{"formula": "NiBe", "sg": "P4/mmm", "case": "under -0.8% of biaxial strain in the (001) plane", "xc": "PBEsol", "remark": "doubtful", "density of states within about 0.4 eV of the Fermi level [states/eV per atom]": 0.377}
{"formula": "NbVO4", "sg": "I41md", "case": "W-for-Nb substitution, 25% W", "xc": "PBEsol", "density of states within about 0.4 eV of the Fermi level [states/eV per atom]": 0.438, "spin polarisation near the Fermi level [%]": 50.97, "net spin moment of the cell [μB]": 8.643, "largest spin moment on one atom [μB]": 1.349}
{"formula": "ordered Si0.75Ge0.25O2", "sg": "Immm", "xc": "SevenNet-0 (machine-learned potential)", "energy of mixing from SiO2 and GeO2 in the P42/mnm structure [meV/atom]": 22.51}
{"formula": "PtBaSb", "sg": "P-6m2", "case": "Pb-for-Sb substitution, 1 in 8", "xc": "rSCAN", "remark": "doubtful", "density of states within about 0.4 eV of the Fermi level [states/eV per atom]": 0.557}
{"formula": "BiSbS2I2", "sg": "Pmn21", "case": "2D form, 2 layers", "xc": "PBE+D4", "hole mass (harmonic mean over directions) [m_e]": 0.970}
{"formula": "SiC", "sg": "Imm2", "xc": "PBE", "lattice constant a [Å]": 3.110, "lattice constant b [Å]": 15.34, "lattice constant c [Å]": 4.618}
{"formula": "mitrofanovite Pt3Te4(10-11) surface", "case": "6.9 Å film", "xc": "PBE", "mean distance to the nearest neighbour [Å]": 2.622, "distance between the film's outermost nuclei [Å]": 6.042, "shortest distance between two atoms [Å]": 2.579}
{"formula": "ordered Sn0.5Ge0.25Si0.25", "case": "(010)-oriented film, about 8 Å thick (on the ordered crystal's own axes), with Pb for the outermost Ge", "xc": "LDA", "density of states within about 0.2 eV of the Fermi level [states/eV per atom]": 0.466}
{"formula": "ScInSi2O7", "sg": "C2", "xc": "PBE", "bulk modulus [GPa]": 153}
{"formula": "B2NAs", "sg": "Pm", "case": "neutral N-on-As antisite (site 1 of 3), 24-atom cell", "xc": "LDA", "density of states within about 0.4 eV of the Fermi level [states/eV per atom]": 0.161}
{"formula": "CuPt-ordered In0.5Ga0.5Sb(11-20) surface", "case": "11.2 Å film", "xc": "PBEsol", "electron affinity [eV]": 4.05}
{"formula": "1T-tin(IV) sulfide", "case": "2D form, 3 layers", "xc": "PBE0@PBE", "theoretical smallest direct gap [eV]": 3.232, "lab value": "bulk SnS2 (CdI2 type (C6), P-3m1): smallest direct gap 2.88 eV (direct transition, optical absorption)"}
{"formula": "PdBa2O3(1 0 0) surface", "sg": "Immm", "case": "3.9 Å film", "xc": "PBEsol", "ionization potential [eV]": 1.37}
{"formula": "boron nitride", "sg": "P-6m2", "case": "2D form, 3 layers", "xc": "rVV10", "electron affinity [eV]": 1.41, "lab value": "BN (cubic, F-43m): electron affinity -0.3 eV"}
{"formula": "BiSbSeTe2", "sg": "R3m", "xc": "PBE+D3", "remark": "doubtful: the gap is so narrow that the bands may be crossed or inverted", "theoretical smallest direct gap [eV]": 0.114}
{"formula": "BAs", "sg": "I-4m2", "case": "C substituting for B, under -0.8% of biaxial strain in the (001) plane, 6.25% C", "xc": "PW91", "remark": "doubtful", "net spin moment of the cell [μB]": 0.000, "largest spin moment on one atom [μB]": 0.000}